HSE06 on r2SCAN+rVV10 geometries gives the 180° domain wall on (100) in polar orthorhombic (Pca21) ZrO2 (with the tetragonal pattern kept and the polar layers shifted by half a cell, strained across the polar axis by 0% along a and -3% along b) (remark: not checked against measurements; the saddle didn't converge) a barrier for the whole wall to move one step (with oxygen staying in its cation tetrahedron) of 1.8 mJ/m².